Y2AuCu in #26 | BLYP | computed VBM–CBM gap: 0.00 eV
Rb2ScSbS4 in #10 | r2SCAN | heat of formation: -1.39 eV/atom
C4H16Cl6N2Pt in Immm, -0.8% uniaxial strain along [100] | GW (G0W0@r²SCAN) | computed lowest direct bandgap: 5.044 eV
Fe2Pt7 in #162, +0.5% uniaxial strain along [0001] | PBEsol+DMFT | computed VBM–CBM gap: 0.00 eV